DFT results

[PET-OMat-S (machine-learned potential)] trigonal Pb1 S3 Sr2 in P3̄m1: wavenumber of the lowest-lying optical phonon at the Brillouin zone centre (negative if imaginary) = 44.16 cm-1
[SevenNet-l3i5+D3(BJ) (machine-learned potential)] LaHBrI in R3m, at 1 GPa: wavenumber of the lowest-lying optical phonon at the Brillouin zone centre (negative if imaginary) = 72.26 cm-1